Computed values

According to r2SCAN+rVV10, hexafluoroacetylacetone (enol) adsorbed on bare α-MoO3(010) (coverage 0.77 per nm², intact) has a shortest nonbonded distance from F of the adsorbed species to Mo of the substrate surface of 3.49 Å and a largest change in C–F bond distance upon adsorption of 0.015 Å.